We ran RPBE on substitutional Si on the Al site at the Σ3 (111)[1-10] symmetric tilt grain boundary of CsCl-type RhAl (area per solute atom of 0.61 nm²) (remark: not checked against measurements; the fracture surfaces are metastable) and found that its Rice-Wang change in work of separation per solute atom, solute at its most stable site on either fracture surface (negative if embrittling) is -0.56 eV.